DFT results

Q: What does DFT-r2SCAN give for the (001) surface of BaIr2P2 (I4/mmm) (ending in half a plane of Ba over P)?
A: The surface energy is 0.7 J/m^2.

Q: What does DFT-r2SCAN give for the (103) surface of SrAu2Si2 (I4/mmm) (ending in Au over Si)?
A: The surface energy is 0.7 J/m^2.

Q: What does DFT-r2SCAN give for the (1 1 0) face of cubic ZrPt$_{3}$ (terminated by a half layer of Pt over ZrPt)?
A: The surface energy is 2.3 J/m^2.

Q: What does DFT-r2SCAN give for the (1 1 0) face of AgPdAuF$_{6}$ (P4$_{2}$nm, tetragonal) (terminated by F over 2 F)?
A: The surface energy is 0.3 J/m^2.

Task: estimate the DFT-r2SCAN result for the (0 0 1) face of NbSn$_{2}$ (Fddd, orthorhombic) (terminated by a half layer of Sn over Sn).
Answer: surface energy 1.1 J/m^2

Q: What does DFT-r2SCAN give for the (1 1 0) face of double perovskite Ba$_{2}$MgTeO$_{6}$ (terminated by 2 O over Ba$_{2}$MgTeO$_{2}$)?
A: The surface energy is 1.2 J/m^2.

Task: estimate the r2SCAN+rVV10 result for the (1 3 0) face of Rb$_{2}$SnAs$_{2}$ (Ibam, orthorhombic) (terminated by Rb over a half layer of As and As).
Answer: surface energy 0.3 J/m^2

Q: What does DFT-r2SCAN give for the (010) surface of BaFeN2 (Cmce) (ending in Ba over 2 N) (remark: The ionisation energy lies outside the usual range, so it may be wrong)?
A: The surface energy is 0.5 J/m^2.

Q: What does DFT-r2SCAN give for the (0001) face of Y$_{6}$WO$_{12}$ (R$\bar{3}$, rhombohedral) (terminated by 3 O over 3 O and 3 Y)?
A: The surface energy is 0.9 J/m^2.

Task: estimate the DFT-r2SCAN result for the (1 0 1) face of Sc$_{4}$GeTe$_{3}$ (I4/mmm, tetragonal) (terminated by a half layer of ScTe over Te).
Answer: surface energy 0.6 J/m^2

Task: estimate the DFT-r2SCAN result for the (010) surface of Cu2GeSeS2 (Imm2) (ending in Cu over S).
Answer: surface energy 0.4 J/m^2

Task: estimate the r2SCAN+rVV10 result for the (10$\bar{1}$1) face of L11 silver antimony telluride (terminated by a half layer of Ag over Te).
Answer: surface energy 0.5 J/m^2

Q: What does DFT-r2SCAN give for the (1 0 $\bar{1}$) face of Sr$_{3}$B$_{2}$S$_{6}$ (C2/c, monoclinic) (terminated by S over Sr)?
A: The surface energy is 0.4 J/m^2.

Q: What does DFT-r2SCAN give for the (1 0 0) face of GaIrO$_{4}$ (I4$_{1}$md, tetragonal) (terminated by O over GaIrO$_{2}$)?
A: The surface energy is 1.2 J/m^2.

Task: estimate the DFT-r2SCAN result for the (11$\bar{2}$0) face of magnesium hexafluorotitanate (R$\bar{3}$, rhombohedral) (terminated by a half layer of F over a half layer of F and F).
Answer: surface energy 0.7 J/m^2

Q: What does DFT-r2SCAN give for the (101) surface of TbRu2Ge2 (I4/mmm, tetragonal) (outermost layer Ge, subsurface Ru)?
A: The surface energy is 2.0 J/m^2.